{"compound": "orthorhombic Ba₃As₄", "space_group": "Fdd2", "method": "r2SCAN+rVV10 shifted to the HSE06 gap", "refractive index at long wavelengths": 3.07, "electronic permittivity": 9.41, "refractive index at 589 nm": 3.86, "birefringence at long wavelengths": 0.451, "birefringence at 589 nm": 1.685, "onset of direct absorption at 1 per μm [eV]": 1.32}